{"formula": "rhombohedral ErOF", "case": "calculated at 300 K", "xc": "r2SCAN meta-GGA", "lattice thermal conductivity along the a axis within a single 100 nm grain [W/mK]": 5.2, "phonon thermal conductivity in the b direction inside one 100 nm grain [W/mK]": 5.2, "phonon thermal conductivity in the c direction inside one 100 nm grain [W/mK]": 3.4}
{"formula": "BaMnSe2O8", "sg": "R-3, No. 148", "case": "calculated at 600 K", "xc": "r2SCAN+U", "lattice thermal conductivity along the a axis within a single 100 nm grain [W/mK]": 1.1, "phonon thermal conductivity in the b direction inside one 100 nm grain [W/mK]": 1.1, "phonon thermal conductivity in the c direction inside one 100 nm grain [W/mK]": 0.91}
{"formula": "Sr3Li4Ge2N6", "sg": "C2/m, No. 12", "case": "calculated at 300 K", "xc": "r2SCAN meta-GGA", "lattice thermal conductivity along the a axis within a single 100 nm grain [W/mK]": 2.2, "phonon thermal conductivity in the b direction inside one 100 nm grain [W/mK]": 1.7, "phonon thermal conductivity in the c direction inside one 100 nm grain [W/mK]": 2.1}
{"formula": "CrZn2N3", "sg": "Cmc21, No. 36", "case": "calculated at 300 K", "xc": "r2SCAN meta-GGA", "lattice thermal conductivity along the a axis within a single 100 nm grain [W/mK]": 8.0, "phonon thermal conductivity in the b direction inside one 100 nm grain [W/mK]": 8.6, "phonon thermal conductivity in the c direction inside one 100 nm grain [W/mK]": 9.4}
{"formula": "AlK3Cs6Sb4", "sg": "P63/mmc, No. 194", "case": "calculated at 300 K", "xc": "r2SCAN+rVV10", "lattice thermal conductivity along the a axis within a single 100 nm grain [W/mK]": 0.45, "phonon thermal conductivity in the b direction inside one 100 nm grain [W/mK]": 0.45, "phonon thermal conductivity in the c direction inside one 100 nm grain [W/mK]": 0.37}
{"formula": "Zn5SeS4", "sg": "P3m1", "case": "at 600 K", "xc": "r2SCAN meta-GGA", "lattice thermal conductivity along the a axis within a single 100 nm grain [W/mK]": 4.6, "phonon thermal conductivity in the b direction inside one 100 nm grain [W/mK]": 4.6, "phonon thermal conductivity in the c direction inside one 100 nm grain [W/mK]": 2.7}
{"formula": "RhMnTeO6", "sg": "P-31c, No. 163", "case": "calculated at 600 K", "xc": "r2SCAN+U", "remark": "metallic, and in good metals electrons carry most of the heat; the lattice part leaves out scattering by electrons, so may be too high", "lattice thermal conductivity along the a axis within a single 100 nm grain [W/mK]": 4.6, "phonon thermal conductivity in the b direction inside one 100 nm grain [W/mK]": 4.6, "phonon thermal conductivity in the c direction inside one 100 nm grain [W/mK]": 2.2}
{"formula": "InBiO4", "sg": "P2/c, No. 13", "case": "calculated at 600 K", "xc": "r2SCAN meta-GGA", "lattice thermal conductivity along the a axis within a single 100 nm grain [W/mK]": 4.1, "phonon thermal conductivity in the b direction inside one 100 nm grain [W/mK]": 3.2, "phonon thermal conductivity in the c direction inside one 100 nm grain [W/mK]": 4.3}
{"formula": "VZnSrF6", "sg": "P312, No. 149", "case": "calculated at 300 K", "xc": "r2SCAN+U", "lattice thermal conductivity along the a axis within a single 100 nm grain [W/mK]": 2.6, "phonon thermal conductivity in the b direction inside one 100 nm grain [W/mK]": 2.6, "phonon thermal conductivity in the c direction inside one 100 nm grain [W/mK]": 2.4}
{"formula": "Al2ZnTe2Se2", "sg": "P1, No. 1", "case": "calculated at 600 K", "xc": "r2SCAN+rVV10", "lattice thermal conductivity along the a axis within a single 100 nm grain [W/mK]": 2.0, "phonon thermal conductivity in the b direction inside one 100 nm grain [W/mK]": 2.2, "phonon thermal conductivity in the c direction inside one 100 nm grain [W/mK]": 2.5}
{"formula": "YP5", "sg": "P21/m, No. 11", "case": "calculated at 600 K", "xc": "r2SCAN meta-GGA", "lattice thermal conductivity along the a axis within a single 100 nm grain [W/mK]": 2.4, "phonon thermal conductivity in the b direction inside one 100 nm grain [W/mK]": 3.9, "phonon thermal conductivity in the c direction inside one 100 nm grain [W/mK]": 3.4}
{"formula": "PuNpNa2N4", "sg": "P2/m, No. 10", "case": "calculated at 600 K", "xc": "r2SCAN meta-GGA", "lattice thermal conductivity along the a axis within a single 100 nm grain [W/mK]": 1.4, "phonon thermal conductivity in the b direction inside one 100 nm grain [W/mK]": 3.5, "phonon thermal conductivity in the c direction inside one 100 nm grain [W/mK]": 3.0}
{"formula": "Sc2S3", "sg": "R-3, No. 148", "case": "calculated at 600 K", "xc": "r2SCAN meta-GGA", "lattice thermal conductivity along the a axis within a single 100 nm grain [W/mK]": 2.5, "phonon thermal conductivity in the b direction inside one 100 nm grain [W/mK]": 2.5, "phonon thermal conductivity in the c direction inside one 100 nm grain [W/mK]": 1.6}
{"formula": "VO5P", "sg": "P4/n, No. 85", "case": "calculated at 600 K", "xc": "r2SCAN+rVV10", "lattice thermal conductivity along the a axis within a single 100 nm grain [W/mK]": 5.3, "phonon thermal conductivity in the b direction inside one 100 nm grain [W/mK]": 5.3, "phonon thermal conductivity in the c direction inside one 100 nm grain [W/mK]": 1.6}
{"formula": "AlAgCl5", "sg": "C2/c, No. 15", "case": "calculated at 300 K", "xc": "r2SCAN+rVV10", "lattice thermal conductivity along the a axis within a single 100 nm grain [W/mK]": 0.41, "phonon thermal conductivity in the b direction inside one 100 nm grain [W/mK]": 0.43, "phonon thermal conductivity in the c direction inside one 100 nm grain [W/mK]": 0.81}
{"formula": "SnPtSe", "sg": "Pca21, No. 29", "case": "calculated at 600 K", "xc": "r2SCAN meta-GGA", "lattice thermal conductivity along the a axis within a single 100 nm grain [W/mK]": 3.1, "phonon thermal conductivity in the b direction inside one 100 nm grain [W/mK]": 2.6, "phonon thermal conductivity in the c direction inside one 100 nm grain [W/mK]": 3.4}
{"formula": "MgSiAsP", "sg": "I212121, No. 24", "case": "calculated at 300 K", "xc": "r2SCAN meta-GGA", "lattice thermal conductivity along the a axis within a single 100 nm grain [W/mK]": 7.3, "phonon thermal conductivity in the b direction inside one 100 nm grain [W/mK]": 8.0, "phonon thermal conductivity in the c direction inside one 100 nm grain [W/mK]": 6.2}
{"formula": "BiCu3Se4", "sg": "Pmn21", "case": "at 300 K", "xc": "r2SCAN meta-GGA", "remark": "metallic, and in good metals electrons carry most of the heat; the lattice part leaves out scattering by electrons, so may be too high", "lattice thermal conductivity along the a axis within a single 100 nm grain [W/mK]": 1.1, "phonon thermal conductivity in the b direction inside one 100 nm grain [W/mK]": 0.80, "phonon thermal conductivity in the c direction inside one 100 nm grain [W/mK]": 1.1}
{"formula": "Ca3Mn2Si3O12", "sg": "I41/a", "case": "at 600 K", "xc": "r2SCAN+U", "lattice thermal conductivity along the a axis within a single 100 nm grain [W/mK]": 2.0, "phonon thermal conductivity in the b direction inside one 100 nm grain [W/mK]": 2.0, "phonon thermal conductivity in the c direction inside one 100 nm grain [W/mK]": 2.0}
{"formula": "MnSiF6", "sg": "R-3, No. 148", "case": "calculated at 300 K", "xc": "r2SCAN+U", "lattice thermal conductivity along the a axis within a single 100 nm grain [W/mK]": 2.2, "phonon thermal conductivity in the b direction inside one 100 nm grain [W/mK]": 2.2, "phonon thermal conductivity in the c direction inside one 100 nm grain [W/mK]": 3.0}
{"formula": "Ba2CuP2O8", "sg": "C2/m, No. 12", "case": "calculated at 300 K", "xc": "r2SCAN meta-GGA", "lattice thermal conductivity along the a axis within a single 100 nm grain [W/mK]": 2.0, "phonon thermal conductivity in the b direction inside one 100 nm grain [W/mK]": 2.7, "phonon thermal conductivity in the c direction inside one 100 nm grain [W/mK]": 1.9}
{"formula": "FeNiTeO6", "sg": "P42nm, No. 102", "case": "calculated at 600 K", "xc": "r2SCAN+U", "lattice thermal conductivity along the a axis within a single 100 nm grain [W/mK]": 4.6, "phonon thermal conductivity in the b direction inside one 100 nm grain [W/mK]": 4.6, "phonon thermal conductivity in the c direction inside one 100 nm grain [W/mK]": 5.2}
{"formula": "ruarsite (RuAsS)", "sg": "P21/c, No. 14", "case": "calculated at 300 K", "xc": "r2SCAN meta-GGA", "lattice thermal conductivity along the a axis within a single 100 nm grain [W/mK]": 15, "phonon thermal conductivity in the b direction inside one 100 nm grain [W/mK]": 14, "phonon thermal conductivity in the c direction inside one 100 nm grain [W/mK]": 16}
{"formula": "Nb2Cs5S4Cl9", "sg": "Immm, No. 71", "case": "calculated at 300 K", "xc": "r2SCAN+rVV10", "lattice thermal conductivity along the a axis within a single 100 nm grain [W/mK]": 0.62, "phonon thermal conductivity in the b direction inside one 100 nm grain [W/mK]": 0.44, "phonon thermal conductivity in the c direction inside one 100 nm grain [W/mK]": 0.55}